First-principles data

Sc2N3 (P-3m1); LDA (remark: doubtful: it relaxed to a cell whose proportions differ from the given one's by over 8%); density of electronic states g(E) within roughly 0.2 eV on either side of the Fermi level: 0.878 states/eV per atom
A15 Nb3Ge (Pm-3n), -1.5% biaxial strain in the (111) plane; HSE06 (remark: doubtful: the cells may differ in a second way, such as a distortion that only some of them made, so their differences needn't come from the stated change); density of electronic states g(E) within roughly 0.2 eV on either side of the Fermi level: 0.976 states/eV per atom
In₂Te (P6₃/mmc); PBEsol; density of electronic states g(E) within roughly 0.2 eV on either side of the Fermi level: 0.405 states/eV per atom
ZrB (zirconium monoboride) (Pnma); PBEsol; density of electronic states g(E) within roughly 0.2 eV on either side of the Fermi level: 0.657 states/eV per atom; Voigt–Reuss–Hill shear modulus: 140.0 GPa; isotropic Young's modulus in the Voigt–Reuss–Hill (VRH) scheme: 333.1 GPa; Poisson's ratio (Voigt–Reuss–Hill average): 0.190; aggregate compressional wave velocity VP: 7.553 km/s; transverse elastic wave velocity in the polycrystal: 4.673 km/s
MoSn₂S₂Se₄ (C2/m); HSE06; density of electronic states g(E) within roughly 0.2 eV on either side of the Fermi level: 0.033 states/eV per atom; max. atomic spin moment ms: 1.792 μB
NiGe₃S₄ (Pmmm); r²SCAN; density of electronic states g(E) within roughly 0.2 eV on either side of the Fermi level: 0.250 states/eV per atom; spin polarization near EF: -27.60 %; max. atomic spin moment ms: 1.233 μB
InB3N3P (Amm2), at 6 GPa; MN15-L; density of electronic states g(E) within roughly 0.2 eV on either side of the Fermi level: 0.277 states/eV per atom
HfIr (P4/mmm); PBEsol; density of electronic states g(E) within roughly 0.2 eV on either side of the Fermi level: 0.765 states/eV per atom; average band velocity magnitude at EF: 5.198 10⁵ m/s; Voigt–Reuss–Hill shear modulus: 67.55 GPa; isotropic Young's modulus in the Voigt–Reuss–Hill (VRH) scheme: 184.3 GPa; elastic stiffness constant C11: 304.5 GPa; elastic stiffness constant C12: 160.9 GPa
USn (P4/mmm); LDA; density of electronic states g(E) within roughly 0.2 eV on either side of the Fermi level: 2.232 states/eV per atom; average band velocity magnitude at EF: 1.693 10⁵ m/s; spin polarization near EF: 45.18 %; max. atomic spin moment ms: 1.615 μB
VAg₃ (I4/mmm); LDA (remark: not the ground state); density of electronic states g(E) within roughly 0.2 eV on either side of the Fermi level: 1.289 states/eV per atom; average band velocity magnitude at EF: 1.926 10⁵ m/s; spin polarization near EF: 56.11 %; max. atomic spin moment ms: 2.208 μB
Hf₃Fe₄Al (R3̄m); HSE06; density of electronic states g(E) within roughly 0.2 eV on either side of the Fermi level: 0.336 states/eV per atom
delta′-dititanium nitride (I4₁/amd); HSE06; density of electronic states g(E) within roughly 0.2 eV on either side of the Fermi level: 0.280 states/eV per atom
Y₂IrPd₃ (R3̄m); HSE06; density of electronic states g(E) within roughly 0.2 eV on either side of the Fermi level: 0.594 states/eV per atom
Ga₃AlN₃As (Pm); r²SCAN+D4; density of electronic states g(E) within roughly 0.2 eV on either side of the Fermi level: 0.039 states/eV per atom
ordered Ta₀.₅Nb₀.₅Pd₃ (P6̄m2), biaxial ε∥ = -2%, (112̄0) plane; PBEsol; density of electronic states g(E) within roughly 0.2 eV on either side of the Fermi level: 0.554 states/eV per atom; E_strain: 15.73 meV/atom; average in-plane normal stress (+ tensile, − compressive): -8.420 GPa
Sc₃FeIn (Pm3̄m); PBEsol; density of electronic states g(E) within roughly 0.2 eV on either side of the Fermi level: 0.862 states/eV per atom